DFT results

DFT-r2SCAN gives CuCoYLa (Amm2) a Drude plasma energy ħΩ_p of 3.36 eV, an rms band velocity at the Fermi level of 4.09 ×10⁵ m/s, a resistivity–mean free path product (ρλ) of 18.9 ×10⁻¹⁶ Ω m², a minimum unscreened plasma frequency of 2.45 eV, a ħω_p (max) of 3.94 eV and a ρλ product along the best axis of 13.8 ×10⁻¹⁶ Ω m².
DFT-r2SCAN predicts that Mg2Rh3In5 (C2/c) has a Drude plasma energy ħΩ_p of 3.06 eV, an rms band velocity at the Fermi level of 4.89 ×10⁵ m/s, a resistivity–mean free path product (ρλ) of 28.1 ×10⁻¹⁶ Ω m², a minimum unscreened plasma frequency of 2.24 eV, a ħω_p (max) of 3.48 eV and a ρλ product along the best axis of 23.0 ×10⁻¹⁶ Ω m².
DFT-r2SCAN gives AgPt2Y3 (Cmmm) a Drude plasma energy ħΩ_p of 5.34 eV, an rms band velocity at the Fermi level of 6.24 ×10⁵ m/s, a resistivity–mean free path product (ρλ) of 11.4 ×10⁻¹⁶ Ω m², a minimum unscreened plasma frequency of 4.79 eV, a ħω_p (max) of 5.65 eV and a ρλ product along the best axis of 10.1 ×10⁻¹⁶ Ω m².
DFT-r2SCAN predicts that Cr2AlMnSe6 (R3) has a Drude plasma energy ħΩ_p of 0.73 eV, an rms band velocity at the Fermi level of 1.20 ×10⁵ m/s, a resistivity–mean free path product (ρλ) of 124 ×10⁻¹⁶ Ω m², a minimum unscreened plasma frequency of 0.65 eV, a ħω_p (max) of 0.76 eV and a ρλ product along the best axis of 114 ×10⁻¹⁶ Ω m².